Simulation summary

* Re_4 on the (101) surface of α-cristobalite SiO2 bearing 4.9 F atoms per nm², lowest-energy 3D or upright configuration: r²SCAN+rVV10 minimum Re-Re interatomic distance in the cluster 2.24 angstrom, minimum distance to surface O atoms 2.23 angstrom, net Bader charge of the cluster 0.15 e, m_s of the cluster (Hirshfeld, net) 1.9 μ_B, adhesion energy relative to the free cluster frozen in its supported geometry (positive = bound) 0.92 eV